| formula | space group | theory | remark | formation energy [eV/atom] |
|---|---|---|---|---|
| SiSn | F-43m | DFT-LDA | doubtful: it includes the strain energy of another functional's geometry | 0.15 |
| ordered Ba$_{0.5}$Sr$_{1.5}$AlNbO$_{6}$ | I4mm, no. 107 | DFT (PBEsol) | - | -3.03 |